formula  case  method  remark  C_Q (e²qQ/h) of ¹⁷O [MHz]
non-crystalline InGaZnO4 formed by cooling at 270 kelvin per picosecond  O atom (bonded to 1 In, 1 Ga and 1 Zn; 2.61 Å from the defect) at an O vacancy holding one H (charge +1; as H on metal; the missing O was bonded to 1 In, 1 Ga and 1 Zn; nearest metals Ga at 1.8 Å, Zn at 1.9 Å, In at 2.2 Å, Zn at 3.2 Å and Ga at 3.2 Å)  HSE06 on r2SCAN geometries  such values missed their lab check; a learned potential made the glass  5.59